Calculated properties

According to SevenNet-l3i5 (machine-learned potential), AuBiCuSn [P3m1, trigonal] (-1% biaxial strain in the (11-20) plane) has a lowest Γ-point phonon frequency excluding acoustic modes (imaginary reported as negative) of 49.97 cm⁻¹.
At the PET-MAD-S 1.6 (machine-learned potential) level, Ge$_{11}$Sn [P3m1, trigonal] shows a lowest Γ-point phonon frequency excluding acoustic modes (imaginary reported as negative) of 33.11 cm⁻¹.
According to PET-OMat-S (machine-learned potential), EuHfKMoO$_{6}$ [F$\bar{4}$3m, cubic] has a lowest Γ-point phonon frequency excluding acoustic modes (imaginary reported as negative) of -128.3 cm⁻¹.
At the PW91 level, anti-La2O3-type Mg$_{3}$Sb$_{2}$ (-3% biaxial strain in the (10-10) plane) shows a lowest Γ-point phonon frequency excluding acoustic modes (imaginary reported as negative) of 74.13 cm⁻¹.
At the PET-OMAD-S (machine-learned potential) level, rocksalt titanium nitride (+1.5% uniaxial strain along [110], other dimensions held) shows a lowest Γ-point phonon frequency excluding acoustic modes (imaginary reported as negative) of 514.3 cm⁻¹.
According to PBE, O$_{8}$Si$_{3}$Ti [C2/m, monoclinic] has a lowest Γ-point phonon frequency excluding acoustic modes (imaginary reported as negative) of 125.6 cm⁻¹, a mean clamped-ion dielectric constant of 4.587 and a directionally averaged long-wavelength refractive index of 2.142.
According to PBE, CaO$_{6}$PbTi$_{2}$ [P4mm, tetragonal] (at 7.5 GPa) has a lowest Γ-point phonon frequency excluding acoustic modes (imaginary reported as negative) of 47.44 cm⁻¹, a mean clamped-ion dielectric constant of 6.697, a directionally averaged long-wavelength refractive index of 2.588 and a birefringence (n$_{e}$ − n$_{o}$) of -0.128.
According to PBEsol, Pb2HfTiO6 [Pmm2] has a lowest Γ-point phonon frequency excluding acoustic modes (imaginary reported as negative) of -45.80 cm⁻¹, a mean clamped-ion dielectric constant of 6.581 and a directionally averaged long-wavelength refractive index of 2.565.
At the r2SCAN level, ordered AlAs$_{0.5}$Sb$_{0.5}$ [P4/mmm, tetragonal] shows a lowest Γ-point phonon frequency excluding acoustic modes (imaginary reported as negative) of -68.13 cm⁻¹.
At the MACE-MPA-0+D3(BJ) (machine-learned potential) level, CdMgO$_{4}$Zn$_{2}$ [R3m, rhombohedral] shows a lowest Γ-point phonon frequency excluding acoustic modes (imaginary reported as negative) of 43.11 cm⁻¹.
At the PBE level, Cd2SeTe [R3m] (-2.4% biaxial strain in the (0001) plane) shows a lowest Γ-point phonon frequency excluding acoustic modes (imaginary reported as negative) of 30.06 cm⁻¹.
According to PBE, an atomically thin sheet of thallium iodide (TlI) (+1% biaxial strain in its plane) has a lowest Γ-point phonon frequency excluding acoustic modes (imaginary reported as negative) of 19.41 cm⁻¹.
According to GFN1-xTB (tight binding), Pb5STe4 [I4/mmm] has a lowest Γ-point phonon frequency excluding acoustic modes (imaginary reported as negative) of -182.6 cm⁻¹.
At the PET-MAD-S 1.6 (machine-learned potential) level, Pt3Zn3SnSb [Pmm2] (remark: doubtful: it relaxed to a cell whose proportions differ from the given one's by over 8%) shows a lowest Γ-point phonon frequency excluding acoustic modes (imaginary reported as negative) of 28.14 cm⁻¹.
At the SevenNet-l3i5 (machine-learned potential) level, GeN$_{4}$Sn$_{2}$ [P2$_{1}$/m, monoclinic] shows a lowest Γ-point phonon frequency excluding acoustic modes (imaginary reported as negative) of 63.11 cm⁻¹.
At the PET-OMat-S (machine-learned potential) level, barium disilicide (BaSi$_{2}$) [P4$_{1}$32, cubic] (on the lattice of SrSi2) shows a lowest Γ-point phonon frequency excluding acoustic modes (imaginary reported as negative) of 62.35 cm⁻¹.